| formula | symmetry | system | functional | remark | result |
|---|---|---|---|---|---|
| tetragonal As1 Ir1 O1 Y1 | P4/nmm | iridium-site rhodium, 1 of 8 replaced | HSE03 | - | mean density of states in a window of roughly ±0.4 eV centred on E$_F$ 0.255 states/eV per atom |
| In4HgSeTe2 | P2/m | Sb substituting for Hg, 1 in 4 | HSE06 | - | mean density of states in a window of roughly ±0.4 eV centred on E$_F$ 0.309 states/eV per atom |
| cubic Co1 Ga1 Ir1 Sc1(110) surface | F$\bar{4}$3m | 6.4 Å thick layer | PET-OMat-S (machine-learned potential) | - | surface energy per unit area 1.60 J/m² |
| Ta7Mo | P-1 | - | PBEsol | - | mean density of states in a window of roughly ±0.4 eV centred on E$_F$ 1.196 states/eV per atom |
| rhombohedral B6 Ta2 W1 | R$\bar{3}$m | - | HSE06 | - | calculated energy band gap 0.00 eV |
| rhombohedral C1 Ge9 | R3m | germanium-site gallium (site 8 of 9), 1 of 36 replaced | r2SCAN | - | mean density of states in a window of roughly ±0.4 eV centred on E$_F$ 0.098 states/eV per atom |
| 1T-TiS$_2$ | - | titanium-site silicon, 1 of 9 replaced | HSE06+D3(BJ) | - | substitution energy E$_{sub}$ 2.93 eV |
| RbCdInCl6 | P312 | - | PBEsol | - | ΔE$_f$ -1.39 eV atom⁻¹ |
| orthorhombic C3 Fe1 La3 | Cmcm | - | HSE03 | - | mean density of states in a window of roughly ±0.4 eV centred on E$_F$ 0.354 states/eV per atom; DOS spin polarization near E$_F$ 9.83 %; maximum site-projected spin moment 1.739 μB |
| tetragonal Cd4 Pb1 Te5 | I4/m | - | PBEsol | - | mean density of states in a window of roughly ±0.4 eV centred on E$_F$ 0.304 states/eV per atom |
| orthorhombic Au1 Ca2 Pt1 | Amm2 | calcium-site lanthanum (next to 4 Au and 3 Pt), 1 of 12 replaced | SevenNet-0 (machine-learned potential) | - | substitution energy E$_{sub}$ -0.52 eV |
| monoclinic Pb4 Se3 Sn4 Te5 | Cm | lead-site thallium (site 2 of 3), Tl doping level: 25% | PBEsol | - | calculated electronic gap between occupied and empty levels 0.000 eV |
| tetragonal B1 Ga1 Na2 O4 | I$\bar{4}$ | - | HSE06 | - | volume 10.7 Å³ per atom |
| Al2 Pt1 | - | (311)-oriented slab, thickness t ≈ 7 Å | HISS | - | calculated energy band gap 0.00 eV |
| trigonal As1 B3 N2 | P3m1 | neutral boron-on-arsenic antisite defect (site 1 of 2), 48-atom supercell, elemental reference states | AM05 | doubtful: it includes the strain energy of another functional's geometry | E$_f$ -2.82 eV |
| perovskite YGaO$_3$ | - | oxygen-site germanium (4-fold site), 1 of 24 replaced | HSEsol | - | calculated largest energy gap near the Fermi level 2.559 eV; calculated electronic gap between occupied and empty levels 2.559 eV |
| cubic Ba1 O6 Ru1 Sr1 Ti1 | F$\bar{4}$3m | - | r2SCAN | doubtful: two programs disagree under PBEsol | mean density of states in a window of roughly ±0.4 eV centred on E$_F$ 0.214 states/eV per atom; E$_{mix}$ (ref. Sr$_2$TiRuO$_6$ and Ba$_2$TiRuO$_6$, both Fm$\bar{3}$m) 6.844 meV atom⁻¹ |
| orthorhombic Cd1 Hg2 Se1 Te2(010) surface | Cmc2$_1$ | 11.7 Å thick layer | vdW-DF2 | - | ionization potential (IP) 5.38 eV |
| F3 Ir2 O2 | - | (001)-oriented slab, ≈11-Å-thick layer with the outermost F substituted by Br, indices in the ordered crystal's lattice basis | GAM | - | total magnetic moment per atom 0.06 μ_B/atom |
| Sc2InAlC | P4/mmm | Zn substituting for In, 12.5% Zn | r2SCAN+rVV10 | - | mean density of states in a window of roughly ±0.4 eV centred on E$_F$ 0.257 states/eV per atom |
| hexagonal Ir3 La1 Ni2 | P6/mmm | nickel-site cobalt, 1 of 12 replaced | r2SCAN+rVV10 | - | mean density of states in a window of roughly ±0.4 eV centred on E$_F$ 0.873 states/eV per atom; DOS spin polarization near E$_F$ -4.99 %; net μ$_{spin}$ per cell 1.68 μB; maximum site-projected spin moment 1.771 μB |
| PbTiO3 | C2/m | (010) surface, 5.7 Å film | r2SCAN+rVV10 | - | E$_{vac}$ − E$_{CBM}$ 2.79 eV |
| Cd2Zn2Se3Te | R3m | - | vdW-DF3-opt2 | doubtful: the gap is so narrow that the bands may be inverted | hole effective mass m$_h$* harmonically averaged over directions 0.126 m₀ |
| monoclinic Sn1 Y2 Zn1(100) surface | P2$_1$/m | 11.2 Å thick layer | r2SCAN | - | electron work function 3.81 eV |
| hexagonal Br2 I1 Na1 | P6$_3$/mmc | bromine-site selenium, 1 of 16 replaced | r2SCAN | - | lattice parameter along the a axis 4.530 Å; c 16.71 Å; average distance from the impurity site to the 4 nearest atoms 2.888 Å; relative change in mean atomic volume -0.699 % |
| Ir2MnTe6 | C2/m | (010) surface, 5.9 Å film | PBEsol | - | mean density of states in a window of roughly ±0.2 eV centred on E$_F$ 0.547 states/eV per atom; DOS spin polarization near E$_F$ -10.30 %; maximum site-projected spin moment 3.462 μB |
| tetragonal Mg1 Pt2 Sr1 Ti1(100) surface | I$\bar{4}$m2 | 8.5 Å thick layer | PBEsol | - | electron work function 3.39 eV |
| β-Y$_2$Si$_2$O$_7$ | - | silicon-site gold, 1 of 6 replaced | mBJ | - | net μ$_{spin}$ per cell 1 μB; maximum site-projected spin moment 0.620 μB |
| rhombohedral Ag1 Ca1 F3(11$\bar{2}$0) surface | R3c | 11.9 Å thick layer | HSE06 | - | mean nearest-neighbour distance 2.242 Å; vertical distance between the film's topmost and bottommost nuclei 10.61 Å; shortest interatomic distance d$_{min}$ 2.179 Å |
| cubic In2 Mg6 N1 | Fm$\bar{3}$m | - | PET-MAD-S 1.6 (machine-learned potential) | - | modulus of rigidity (Hill average) 28.91 GPa; E$_{VRH}$ 72.28 GPa; elastic modulus C$_{11}$ 77.75 GPa; elastic modulus C$_{12}$ 33.44 GPa; elastic modulus C$_{44}$ 34.55 GPa; ν (Hill average) 0.250 |
| orthorhombic Ag1 Nb1 Rb2 Se4(100) surface | Fddd | 6.0 Å thick layer | PBEsol | - | ionization potential (IP) 3.96 eV |
| rhombohedral Be1 Cd1 Mg2 S4 | R3m | neutral magnesium-on-beryllium antisite defect (site 1 of 2), 64-atom supercell, elemental reference states | r2SCAN | - | E$_f$ -1.52 eV |